formula, space group, system, experiment, theory, remark, elastic-constant Debye temperature TD [K]
D022 TaAl3, I4/mmm, -, -, PBEsol, -, 520.9
InNbS4, I-4, -, -, PBEsol, -, 181.6
Ta₂Cu, "P4/mmm, no. 123", -, -, PBE, -, 245.4
ordered Si₀.₅Ge₀.₅, "Imm2, no. 44", -, -, GFN1-xTB (tight binding), -, 335.1
PbSnTi2O6, P4/mmm, -, -, PBEsol, -, 529.4
PtCrO₂, "C2/m, no. 12", -, -, SevenNet-l3i5 (machine-learned potential), doubtful, 329.3
FeTeSe, "Pmn2₁, no. 31", -, -, PBEsol, -, 417.1
SnSi2, I-4m2, -, -, PBE, -, 376.0
Co, Fm-3m, -, Debye temperature 410 K (cubic), r2SCAN, -, 509.9
ordered InAs₀.₇₅Sb₀.₂₅, "Pmm2, no. 25", -, -, PBEsol, -, 222.0
Li2Zn, P6/mmm, -, -, LDA, -, 361.2
ordered Sn₀.₅Ge₁.₅SiN₄, "Pm, no. 6", -, -, PET-OMat-S (machine-learned potential), -, 557.3
AgCu₃O₂, "R3̄m, no. 166", -, -, PBEsol, -, 179.4
Ga₅AlN₆, "Cm, no. 8", -, -, PET-OMAD-S (machine-learned potential), -, 631.6
PtSeTe, P3m1, -, -, optB88-vdW, -, 184.2
MgBe₄SSe₄, "Imm2, no. 44", -, -, PBEsol, -, 411.0
Mo, Im-3m, -, Debye temperature 460 K (bcc), PBEsol, -, 467.3
WZ InP, -, -, "InP (zincblende, F-43m): Debye temperature 321 K (0 K)", LDA, -, 298.1
rock-salt SnS, Fm-3m, -, "SnS (orthorhombic, Pnma): Debye temperature 270 K (80 K)", LDA, -, 304.9
TiAlC2, P4/mmm, -, -, PBE, -, 796.9
Be, "Fm3̄m, no. 225", -, Be (phase not stated): Debye temperature 1440 K (low temperature limit), PBE, -, 1327
ordered Cd₀.₅Zn₀.₅WO₄, "P2, no. 3", -, -, PBEsol, -, 340.8
ordered InP₀.₆As₀.₄, "Cm, no. 8", -, -, PET-OMAD-S (machine-learned potential), -, 264.3
PtHg, P4/mmm, -, "PtHg (tetragonally distorted cubic, P4/mmm): Debye temperature 206 K (from recoil-free fraction, two-phase PtHg + Hg2Pt sample, 199Hg Mössbauer spectroscopy)", r2SCAN, -, 176.9
SrGaGeH, "P3m1, no. 156", -, -, PBEsol, -, 356.4
NbWMo2, Fm-3m, -, -, PBEsol, -, 415.9
LiAgCl₂, "R3̄m, no. 166", -, -, PBE+D3(BJ), -, 229.8
TiInN₂, "P4/mmm, no. 123", in the unit cell of HfTiN₂, -, PBEsol, -, 624.7
MgZn₂S₂Se, "P3m1, no. 156", -, -, PBEsol, -, 302.4
Li₂BiNbO₆, "R3̄, no. 148", -, -, PBE, -, 517.3
SiGeO4, Cmmm, -, -, PBE, -, 880.8
SrPbO3, Imma, -, -, SevenNet-0 (machine-learned potential), -, 319.4